Zn₄SeS₃ (P-43m), boron substitutional on zinc, ordered alloy by DD-RSH-CAM -> shortest B–S bond length, q = +1 1.97 Å, off-centre displacement of the B atom at charge +1 0.02 Å, shortest B–S bond length, q = -1 1.90 Å, off-centre displacement of the B atom at charge -1 1.16 Å